ωB97M-V//PBE0-D3(BJ) gives gaseous NiCl2(NH2Me) a ground-state multiplicity of 3.

ωB97M-V//ωB97X-D3(BJ) gives gaseous FeOF⁻ (anion of: fluorooxoiron) a ground-state spin multiplicity (2S + 1) of 5.

ωB97M-V//ωB97X-D3(BJ) gives gaseous TeF3⁺ (cation of: tellurium trifluoride) a ground-state spin multiplicity (2S + 1) of 1.

ωB97M-V//ωB97X-D3(BJ) predicts that gaseous BOCl2⁺ (rearranged, cation of: dichlorooxoboron) has a ground-state spin multiplicity (2S + 1) of 1.

ωB97M-V//ωB97X-D3(BJ) gives gaseous RuI2(CO)4⁺ (rearranged, cation of: tetracarbonyldiiodoruthenium) a ground-state spin multiplicity (2S + 1) of 2.

ωB97M-V//PBE0-D3(BJ) gives gaseous MnCp(CO)2(PF3) a ground-state multiplicity of 1.

ωB97M-V//ωB97X-D3(BJ) predicts that gaseous Ru(CO)3(PMe3)⁺ (cation of: tricarbonyl(trimethylphosphine)ruthenium) has a ground-state spin multiplicity (2S + 1) of 2.

ωB97M-V//ωB97X-D3(BJ) predicts that gaseous Mo(CO)2⁻ (anion of: dicarbonylmolybdenum) has a ground-state spin multiplicity (2S + 1) of 2.

ωB97M-V//ωB97X-D3(BJ) gives gaseous CoI(CO) (name: carbonyliodocobalt) a ground-state spin multiplicity (2S + 1) of 3.

ωB97M-V//ωB97X-D3(BJ) predicts that gaseous HfCl(NMe2)2⁺ (cation of: chlorobis(dimethylamido)hafnium) has a ground-state spin multiplicity (2S + 1) of 1.

ωB97M-V//ωB97X-D3(BJ) predicts that gaseous PdI2⁺ (rearranged, cation of: palladium diiodide) has a ground-state spin multiplicity (2S + 1) of 2.

ωB97M-V//PBE0-D3(BJ) predicts that gaseous Rh(iPr-amd)3 (iPr-amd: N,N'-diisopropylacetamidinato) has a ground-state multiplicity of 1.

ωB97M-V//ωB97X-D3(BJ) gives gaseous WHCl2⁺ (cation of: dichlorohydridotungsten) a ground-state spin multiplicity (2S + 1) of 3.

ωB97M-V//ωB97X-D3(BJ) predicts that gaseous Ru(CO)2(NH3)⁺ (cation of: amminedicarbonylruthenium) has a ground-state spin multiplicity (2S + 1) of 2.

ωB97M-V//ωB97X-D3(BJ) gives gaseous Co(OH)⁻ (anion of: hydroxocobalt) a ground-state spin multiplicity (2S + 1) of 4.

ωB97M-V//ωB97X-D3(BJ) predicts that gaseous Zr(OMe)2⁻ (anion of: dimethoxozirconium) has a ground-state spin multiplicity (2S + 1) of 2.

ωB97M-V//ωB97X-D3(BJ) gives gaseous RuCl(CO) (name: carbonylchlororuthenium) (remark: a ground state's spin is unsure) a ground-state spin multiplicity (2S + 1) of 4.

ωB97M-V//PBE0-D3(BJ) gives gaseous RhI (remark: spin-orbit coupling is treated only roughly) a ground-state multiplicity of 3.

ωB97M-V//ωB97X-D3(BJ) gives gaseous Cu(PMe3)⁺ (cation of: (trimethylphosphine)copper) a ground-state spin multiplicity (2S + 1) of 1.

ωB97M-V//ωB97X-D3(BJ) gives gaseous AlF2 a spin multiplicity of the ground state of 2.

ωB97M-V//ωB97X-D3(BJ) predicts that gaseous MoHF2⁺ (cation of: difluorohydridomolybdenum) has a ground-state spin multiplicity (2S + 1) of 3.

ωB97M-V//ωB97X-D3(BJ) predicts that gaseous Ta(OMe)4⁺ (cation of: tetramethoxotantalum) has a ground-state spin multiplicity (2S + 1) of 1.

ωB97M-V//ωB97X-D3(BJ) gives gaseous TiI⁺ (cation of: titanium monoiodide) a ground-state spin multiplicity (2S + 1) of 3.

ωB97M-V//PBE0-D3(BJ) gives gaseous Ta(OH)3 a ground-state multiplicity of 1.

ωB97M-V//ωB97X-D3(BJ) predicts that gaseous AlMe(OH2) (name: aqua(methyl)aluminium) has a ground-state spin multiplicity (2S + 1) of 1.

ωB97M-V//ωB97X-D3(BJ) predicts that gaseous MoCp(NH2)⁺ (cation of: amido(cyclopentadienyl)molybdenum) has a ground-state spin multiplicity (2S + 1) of 4.

ωB97M-V//ωB97X-D3(BJ) gives gaseous RhHCl⁺ (rearranged, cation of: chlorohydridorhodium) a ground-state spin multiplicity (2S + 1) of 3.

ωB97M-V//ωB97X-D3(BJ) gives gaseous Mo(EtCp)(CO) (name: carbonyl(ethylcyclopentadienyl)molybdenum) a ground-state spin multiplicity (2S + 1) of 2.

ωB97M-V//PBE0-D3(BJ) gives gaseous Ru(acac)2(CO)2 (acac: acetylacetonato) a ground-state multiplicity of 1.

ωB97M-V//ωB97X-D3(BJ) gives gaseous Hf(NMe2)(OH)⁻ (anion of: (dimethylamido)(hydroxo)hafnium) a ground-state spin multiplicity (2S + 1) of 2.

ωB97M-V//ωB97X-D3(BJ) gives gaseous GeCl(OMe) (name: chloro(methoxo)germanium) a ground-state spin multiplicity (2S + 1) of 1.

ωB97M-V//ωB97X-D3(BJ) gives gaseous MoOBr⁺ (cation of: bromooxomolybdenum) a ground-state spin multiplicity (2S + 1) of 3.